Simulation summary

Within r²SCAN with hybrid band edges, an amorphous BO0.91N0.39/GaN gate stack (remark: a learned potential made the glass; this method failed a lab check: barrier for electrons) is found to have a CBO (BO0.91N0.39 relative to GaN) of 4.502 eV.
TiRe on top of c-BN(001) was studied in r²SCAN with HSE06 band edges (remark: this method failed its lab check), where its Schottky barrier height for electrons equals 3.41 eV and its Schottky barrier height for holes equals 2.37 eV.